Simulation summary

Compound & Symmetry & System & Functional & Remark & γ_surf [J/m^2] \\
\hline
CsLiCdO2 & P-1 & (010) surface, 22.5 Å film & DFT (PBEsol) & - & 0.55 \\
intermetallic Sc₃CoAl₃Sn₂(101̄0) surface & P6̄2m & 12.0 Å film & r2SCAN+rVV10 & - & 1.29 \\
lanthanum zirconium telluride (LaZrTe₃) & C2/m & (100) surface, 12.6 Å film & HSE06 hybrid DFT & doubtful: it includes the strain energy of another functional's geometry & 0.27 \\
scandium tin bismuth nitride (Sc₄SnBiN₂) & P6̄m2 & (112̄0) surface, 8.3 Å film & r2SCAN+D3(BJ) & - & 1.53 \\
barium scandium oxide (Ba₂ScO₄) & I4/mmm & (001) surface, 6.6 Å film & MACE-MPA-0 (machine-learned potential) & - & 0.35 \\
intermetallic Mn₂Fe₄Ni(112̄0) surface & R3̄m & 3.6 Å film & PET-OMat-S (machine-learned potential) & - & 2.52 \\
intermetallic Mg₅Rh₄Ga₂(001) surface & P1̄ & 7.5 Å film & PET-OMat-S (machine-learned potential) & - & 1.46 \\
indium aluminum antimonide (InAl₄Sb₅) & I4̄ & (100) surface, 19.7 Å film & HISS+SOC & doubtful: it includes the strain energy of another functional's geometry & 1.09 \\
BeZn2Te3 & P3m1 & (11-20) surface, 8.4 Å film & DFT (PBEsol) & - & 0.34 \\
yttrium scandium aluminum nitride (Y₂Sc₂AlN₅) & C2/m & (100) surface, 4.7 Å film & r2SCAN+SOC & - & 3.13 \\
intermetallic MgLa₂Y(100) surface & C2/m & 7.8 Å film & HSE06 hybrid DFT & doubtful: it includes the strain energy of another functional's geometry & 0.81 \\
intermetallic Ti₅Nb(010) surface & Amm2 & 6.5 Å film & DFT (PBEsol) & - & 1.98 \\